Calculated properties

Os2TaAl (P4/mmm) by r²SCAN => volume 14.8 Å³/atom
BaCaCl₄F₁₆ (P422) by r2SCAN+rVV10 => density 2.84 g cm⁻³, cohesive energy (E_coh) 2.74 eV/atom